First-principles data

ωB97X-D3(BJ) run on gaseous Ag(CO), name: carbonylsilver finished: distance between Ag and C = 2.668 angstrom
PBE0-D3(BJ) run on gaseous AgMe finished: distance from the central Ag to the ligand C atom = 2.091 angstrom, IAO atomic charge at the Ag center = 0.30 e, Bader charge of the central Ag atom = 0.20 e